Computed values

compound  space group  system  method  remark  result
ordered Ga₀.₇₅Al₀.₂₅P  P-43m  Al-site Ba, an ordered alloy  DD-RSH-CAM  a charge may not be stable; a further charge may be stable; this method missed its lab check  maximum stable charge state 1 e
tausonite (strontium titanate)  -  Ti-site Ba  DD-RSH-CAM  a further charge may be stable  maximum stable charge state 0.00 e; lower limit of the stable charge states -2 e
tetragonal barium titanate  -  Pd in an interstitial position  r2SCAN with HSE06 band edges  the perfect host is probably unstable at 0 K; a lower state may be missing; a further charge may be stable  maximum stable charge state 4 e; lower limit of the stable charge states 0.00 e
Aurivillius-phase strontium bismuth tantalate  Cmc2₁  Ta-site Er  r2SCAN with HSE06 band edges  a further charge may be stable  maximum stable charge state 0.00 e; lower limit of the stable charge states -2 e
rock-salt lead selenide  Fm-3m  Pb-site Mo  hybrid DFT (HSE06)  a further charge may be stable; this method missed its lab check  maximum stable charge state 1 e; lower limit of the stable charge states 0.00 e
antimonselite (antimony selenide)  -  Sb-site Au, on the 4c site with 6 Se neighbours at a mean 2.95 Å  hybrid DFT (HSE06)  a charge may not be stable  maximum stable charge state 4 e
ordered In₀.₅Al₀.₅P  P-4m2  Al-site Mn  DD-RSH-CAM  this method missed its lab check  maximum stable charge state 0.00 e; lower limit of the stable charge states -1 e
inverse spinel zinc orthostannate  P4₁22  Zn-site Mo, on the 4a site with 6 O neighbours at a mean 2.13 Å  DD-RSH-CAM  a lower state may be missing; a further charge may be stable  maximum stable charge state 4 e; lower limit of the stable charge states 0.00 e
4H-silicon carbide  P6₃mc  Fe in an interstitial position  DD-RSH-CAM  a lower state may be missing; a charge may not be stable; a further charge may be stable; this method missed its lab check  maximum stable charge state 3 e
ordered AlSb₀.₅As₀.₅  P-4m2  N in an interstitial position, an ordered alloy  hybrid DFT (HSE06)  a lower state may be missing; this method missed its lab check  maximum stable charge state 1 e; lower limit of the stable charge states -3 e
cubic scandium oxide  -  Ar in an interstitial position  hybrid DFT (HSE06)  the carriers may be the host's own; a lower state may be missing; the guest may have taken a host atom's site; this method missed its lab check  maximum stable charge state 2 e
BiSbTe₃  P2/m  Sb-site Si, an ordered alloy  r2SCAN+rVV10 with HSE06 band edges  a charge may not be stable; this method missed its lab check  maximum stable charge state 1 e; lower limit of the stable charge states -1 e
ordered AlSb₀.₁₂₅As₀.₈₇₅  F-43m  Al-site C, an ordered alloy, on the 16e site with 3 As + 1 Sb neighbours at a mean 2.49 Å  hybrid DFT (HSE06)  this method missed its lab check  maximum stable charge state 1 e
ordered Mg₀.₅Zn₀.₅Se  P-4m2  Mg-site Ir, an ordered alloy  hybrid DFT (HSE06)  -  maximum stable charge state 2 e; lower limit of the stable charge states -1 e
ordered In₀.₂₅Al₀.₇₅P  P-43m  Al-site Pd, an ordered alloy  hybrid DFT (HSE06)  -  maximum stable charge state 1 e; lower limit of the stable charge states -2 e
GaAlSb2  P-4m2  Ti on Al's site, an ordered alloy  r2SCAN+rVV10 with HSE06 band edges  this method missed its lab check  maximum stable charge state 1 e; lower limit of the stable charge states -1 e